r²SCAN run on cesium barium cadmium telluride (Cs2BaCd2Te4) [C2/m, monoclinic], (010) surface plane, slab thickness = 4.7 Å finished: mean distance to the nearest neighbour = 3.025 Å, distance between the film's outermost nuclei = 4.999 Å, shortest distance between two atoms = 2.684 Å
HSE06+D3 run on VPO5 [P4/nmm, tetragonal], two-dimensional crystal, 2-layer stack finished: mean distance to the nearest neighbour = 1.536 Å, height between the outermost atoms = 6.557 Å, mean spacing of the layers = 4.461 Å
HSE06 run on lithium calcium arsenide (LiCaAs) [Pnma, orthorhombic], (001) surface plane, slab thickness = 3.9 Å finished: mean distance to the nearest neighbour = 2.603 Å, distance between the film's outermost nuclei = 2.793 Å, shortest distance between two atoms = 2.507 Å
GGA-PBEsol run on calcium lanthanum oxide (CaLa2O2), (101) slab, about 12 Å thick, orientation given in the ordered crystal's axes, with neodymium in place of the outermost lanthanum finished: mean distance to the nearest neighbour = 2.580 Å, height between the outermost atoms = 10.23 Å, distance from a replaced site to the nearest atom of the rest of the film = 2.228 Å